DFT results

Q: What does ωB97X-D3(BJ) give for the association complex formed by RhCl(CO)2 and Zn(C2H5)2 in the gas phase before they exchange ligands to yield Rh(C2H5)(CO)2 and Zn(C2H5)Cl (multiplicity = 1)?
A: The r_Rh–Cl (bond cleaved in the reaction) is 2.32 Å, the Rh-Cl Mayer bond order (bond broken by the reaction) is 0.66, the r_Zn–C (bond cleaved in the reaction) is 1.98 Å, the Zn-C Mayer bond order (bond broken by the reaction) is 0.90, the Rh-C bond distance (bond that forms during the reaction) is 3.58 Å and the Mayer bond order of the new Rh–C bond made by the reaction is 0.00.

Q: What does ωB97X-D3(BJ) give for the transition state of the gas-phase ligand exchange RhCl3 + BH3 → RhHCl2 + BH2Cl (triplet path)?
A: The r_Rh–Cl (breaking bond) is 2.22 Å, the breaking-bond Rh-Cl MBO is 0.83, the r_B–H (breaking bond) is 1.32 Å, the breaking-bond B-H MBO is 0.56, the Rh-H distance (forming bond) is 1.82 Å and the Mayer bond index for the forming Rh-H bond is 0.41.

Task: estimate the ωB97X-D3(BJ) result for the product complex of the gas-phase ligand exchange RhCl(CO)2 + SiH2Cl2 → RhH(CO)2 + SiHCl3 (singlet).
Answer: r_Rh–Cl (bond cleaved in the reaction) 3.73 Å, Rh-Cl Mayer bond order (bond broken by the reaction) 0.02, r_Si–H (bond cleaved in the reaction) 3.69 Å, Si-H Mayer bond order (bond broken by the reaction) 0.00, Rh-H bond distance (bond that forms during the reaction) 1.62 Å and Mayer bond order of the new Rh–H bond made by the reaction 0.87

Task: estimate the ωB97X-D3(BJ) result for the gas-phase H + RhCl3 abstraction product complex before dissociation into RhCl2 and HCl (spin-1/2 state).
Answer: r_Rh–Cl (bond cleaved in the reaction) 2.46 Å, Rh-Cl Mayer bond order (bond broken by the reaction) 0.43, H-Cl bond distance (bond that forms during the reaction) 1.31 Å and Mayer bond order of the new H–Cl bond made by the reaction 0.87